First-principles data

crystal & symmetry & functional & result \\
\hline
Sr₄O₃ & P4/nmm, #129 & r²SCAN & formation energy per atom -2.5 eV atom⁻¹ \\
IrSF & R-3m & r2SCAN+rVV10 & atomic volume 16 A^3/atom \\
BaCdAlF₇ & Cmce, #64 & r²SCAN & formation energy per atom -3.6 eV atom⁻¹ \\
YFe₃Si₂ & P6₃/mmc, #194 & r²SCAN & magnetic moment 1.0 μB per atom \\